Calculated properties

Q: What does DFT-PBEsol give for Hg2Zn4S2Te3Se (Cm)?
A: The mixing energy relative to HgZn$_{2}$SSe$_{2}$ and HgZn$_{2}$STe$_{2}$ in the P3m1 structure is 1.91 meV per atom.